DFT results

SevenNet-0+D3(BJ) (machine-learned potential) run on Zr2O3S (Pmm2) (remark: doubtful: it relaxed to a cell whose proportions differ from the given one's by over 8%) finished: K0 = 68 GPa
r2SCAN+D4 run on ordered Ga₀.₅Al₀.₅Sb (No. 8) finished: electron band mass = 0.12 mₑ
MACE-MPA-0 (machine-learned potential) run on ordered Mg₀.₂₅Cd₀.₂₅Zn₀.₅O (No. 156) finished: formation enthalpy = -1.73 eV/atom
DFT (LDA) run on ordered Mg₀.₄Zn₀.₆O (No. 119), at 12 GPa finished: theoretical minimum direct energy gap = 1.712 eV; vs measured: Mg0.4Zn0.6O (alloy, wurtzite, P63mc): optical gap = 4.35 eV (film, 298 K, approximate, excitonic absorption edge, barrier layers, optical transmittance)
DFT-PBEsol run on AuMg₆Pd (No. 123) finished: volume = 18.4 Å^3/atom
PET-OMat-S (machine-learned potential) run on Hf3TiN2 (Amm2), +2.4% uniaxial strain along [001] finished: volume = 14.9 Å^3/atom
WC run on ordered Cd₀.₅Zn₀.₅O (No. 8), started as Cm (form 1) (remark: doubtful: the gap is so narrow that the bands may be crossed or inverted) finished: theoretical energy band gap = 0.09 eV
DFT (LDA) run on VSe₂ (vanadium diselenide), atomically thin sheet finished: density of electronic states g(E) within roughly 0.2 eV on either side of the Fermi level = 0.846 states/eV per atom, maximum atom-resolved spin moment = 0.000 Bohr magnetons
DFT-PBEsol run on GeO₆Zr₂ (No. 71), at 4 GPa finished: electron band mass = 0.52 mₑ
DFT (LDA) run on O₄TiW (No. 65), +3.6% uniaxial strain along [100], other dimensions held finished: density of electronic states g(E) within roughly 0.2 eV on either side of the Fermi level = 0.598 states/eV per atom, E_strain = 25.72 meV atom⁻¹, uniaxial stress (+ tensile, − compressive) = 20.92 GPa
DFT-PBE run on AgAsClNi (No. 160), +1.6% biaxial strain in the (0001) plane finished: out-of-plane strain normal to (0001) = -1.460 %
rev-vdW-DF2 run on alpha-titanium tribromide finished: magnetic moment per atom = 0.25 μB/atom